Calculated properties

CeCa<sub>2</sub>H<sub>8</sub> (space group Immm) was studied in r²SCAN, where its distance to the next valence band equals 0.12 eV.
YZnAl2 (space group Cmcm) was studied in r²SCAN, where its energy of formation equals -0.40 eV per atom.
Ti<sub>4</sub>C<sub>3</sub>P (space group R-3m) was studied in r²SCAN, where its unscreened plasma energy of free electrons equals 3.81 eV, its least unscreened plasma energy over polarisations equals 1.03 eV, its lowest plasmon equals 22.04 eV, its sunlight absorbed by an opaque piece equals 48 %, its daylight through a 10 nm film equals 25 % and its width of hyperbolic range equals 0.38 eV.
CuPt<sub>4</sub>La<sub>2</sub>P<sub>3</sub> (space group P-4m2) was studied in r²SCAN, where its states at Fermi level with spin-orbit coupling equals 0.41 per eV per atom and its cohesive energy with spin-orbit coupling equals 5.26 eV/atom.
Ru<sub>2</sub>SrBaGe<sub>2</sub> (space group P4mm) was studied in r²SCAN, where its energy of formation equals -0.51 eV per atom.
KCu2IBrCl (space group P21/m) was studied in HSE06, where its calculated band gap equals 3.41 eV.
TiEuF<sub>6</sub> (space group Fm-3m) was studied in r²SCAN, where its electrons per atom (filled shells, Eu 5d) equals 0.6, its band centre from the valence band top (filled shells, Eu 5d) equals -6.94 eV, its electrons per atom (filled shells, Eu 4f) equals 6.7, its band centre from the valence band top (filled shells, Eu 4f) equals -0.07 eV, its electrons per atom (filled shells, Ti 3d) equals 1.8 and its band centre from the valence band top (filled shells, Ti 3d) equals -7.14 eV.
Within r²SCAN, AuCuCa<sub>4</sub>N<sub>2</sub> (space group Amm2) is found to have a mean Bader charge (Ca) of 1.39 e, a mean Bader charge (Cu) of -0.57 e, a mean Bader charge (Au) of -1.04 e and a mean Bader charge (N) of -1.98 e.